First-principles data

ωB97M-V//r2SCAN+rVV10 run on hydrogen-covered GaN(0001), reaction GaCH3(g) + H* → GaH(CH3)* (insertion in a surface bond) at a surface Ga atom, H on three top atoms in four, 1.05 nm² cell (remark: not checked against measurements; other bonds change too) finished: barrier for the reverse reaction = 1.53 eV
r2SCAN+rVV10 run on noncrystalline SiO2 with a mixed termination of Me3SiO (2.1 per nm²) and OH (2.1 per nm²), etch step (*O)3Si(OH) + HCl(g) → (*O)2SiCl(OH) + *OH (HCl breaking the Si-O back bond), at the Si that starts bonded to O at 1.61, O at 1.61, O at 1.62 and O at 1.65 Å, whose 1.65 Å bond breaks, 1.45 nm² cell (remark: not checked against measurements; one patch of a glass that a learned potential made; one site of one small amorphous model; the reference surface relaxed to a lower form) finished: adsorption energy of the pre-reaction complex (negative if exothermic) = -0.32 eV, energy of reaction (infinitely separated reactants to product) = 1.43 eV, reaction energy at the most favourable site found (product relative to separated reactants) = -0.16 eV
r2SCAN+rVV10//rev-vdW-DF2 run on H* + TaBr2* → HBr* + TaBr* on Si-terminated TaSi2(10-12) (remark: the same calculation in rev-vdW-DF2 missed its lab check) finished: E_TS − E_IS, with the reactants adsorbed separately as the initial state = 1.65 eV
r2SCAN+rVV10 run on Si(111) surface with each topmost Si atom bonded to one H atom, etch step (*Si)GeHF2 + HF(g) → *SiH + GeHF3(g) (HF breaking the last Ge-Si back bond), 1.15 nm² cell (remark: its k-points omit Γ, so the gap may be too wide) finished: position of the slab's highest filled level prior to reaction, with the vacuum level set to zero = -5.51 eV, E_LUMO − E_vac of the slab before reaction = -4.08 eV, E_HOMO − E_vac of the slab (after the step, any gaseous product desorbed) = -5.05 eV